When Pb4SnTe5(100) in No. 71 (6.8 Å slab) is calculated with SevenNet-l3i5 (machine-learned potential), the surface energy σ is 0.4 J/m2.
When the (111) surface of RuIr3 in Pm-3m (11.0 Å film) is calculated with r2SCAN+SOC, the surface energy σ is 2.6 J/m2.
We ran PBEsol on a neutral C vacancy (site 3 of 7) in Ti2Nb3Ta2C7 in Cm (42-atom cell, from the pure elements) and found that its defect formation energy is 0.3 eV.
We ran LDA on ordered Hf1.5Zr0.5Al in No. 164 and found that its computed energy band gap is 0.0 eV.
When LaMn2GeSi in No. 107 is calculated with PBEsol+DMFT, the largest persistent d-electron local moment in the paramagnet is 2.574 Bohr magnetons and the instantaneous d-shell moment (maximum over sites) is 3.027 Bohr magnetons.
We ran r2SCAN on MgFe2 in P63/mmc and found that its magnetic moment is 1.7 μB/atom.
We ran r2SCAN on ordered Mg0.5Zn0.5VO3 in No. 38 and found that its atomic volume is 14 A^3/atom.
When the neutral silicon vacancy (site 1 of 2) in W2TiSi2C5 in No. 156 (cell size N_atoms = 40) is calculated with r2SCAN, the mean density of states in a window of roughly ±0.4 eV centred on E_F is 0.363 states/eV per atom.
We ran rMS-RPBEl on SrCuInSe3 in No. 11 (remark: doubtful: it includes the strain energy of another functional's geometry) and found that its E_form is -0.9 eV/atom.
When tin at the aluminum position (site 6 of 7) in Al7P5As2 in No. 8 (1 of 21 replaced) is calculated with LDA (remark: doubtful: it includes the strain energy of another functional's geometry), the substitution energy E_sub is 1.9 eV.
When the neutral tellurium vacancy in ordered MoS0.5SeTe0.5 in No. 156 (24-atom cell, μ_i = μ_i(pure element)) is calculated with r2SCAN+rVV10, the defect formation energy is 2.0 eV.
We ran PBEsol on Ag2InSnTe4 in I-42m and found that its mean density of states in a window of roughly ±0.4 eV centred on E_F is 0.275 states/eV per atom.
We ran r2SCAN on the (110) surface of FeBiO4 in I41md (4.8 Å film) and found that its surface energy σ is 0.6 J/m2.
When Ti2In3(110) in No. 83 (9.5 Å slab) is calculated with PBEsol, the surface energy σ is 1.4 J/m2.
When iridium at the silicon position in hexagonal CrSi2 (1 of 18 replaced) is calculated with HSE06 (remark: doubtful: it includes the strain energy of another functional's geometry), the substitution energy E_sub is 2.4 eV.
We ran r2SCAN+rVV10 on Ti substituting for V in HfVF6 in Fm-3m (1 in 4) and found that its substitution energy E_sub is 0.0 eV.
When ordered Sn0.5Ge0.5Se2 in No. 112 is calculated with r2SCAN, the atomic volume is 30 A^3/atom.
We ran MACE-MPA-0+D3(BJ) (machine-learned potential) on CsTlTeSe2(001) in No. 12 (9.0 Å slab) and found that its surface energy σ is 0.2 J/m2.
We ran r2SCAN on Rb2MnHgCl6 in No. 225 (remark: not the ground state) and found that its length of lattice vector a is 10.32 Å, its ρ_calc is 3.858 g/cm3, its mean NN distance is 2.748 Å and its minimum nearest-neighbour distance is 2.502 Å.
When CaAuBi2(100) in No. 139 (9.4 Å slab) is calculated with r2SCAN, the mean density of states in a window of roughly ±0.2 eV centred on E_F is 0.366 states/eV per atom.
When a neutral Nb vacancy (site 1 of 2) in Nb4ZnAlC2 in P-6m2 (32-atom cell, from the pure elements) is calculated with HSE06 (remark: doubtful: it includes the strain energy of another functional's geometry), the defect formation energy is 4.2 eV.
When the (001) surface of TiNb in P4/nmm (6.4 Å film) is calculated with r2SCAN, the electron work function is 3.3 eV.
When aluminum at the boron position in W2FeB2 in No. 127 (1 of 12 replaced) is calculated with LDA (remark: doubtful: it includes the strain energy of another functional's geometry), the substitution energy E_sub is 3.1 eV.
When La2Pd6Al(10-10) in No. 164 (19.8 Å slab) is calculated with HSE06 (remark: doubtful: it includes the strain energy of another functional's geometry), the surface energy σ is 1.3 J/m2.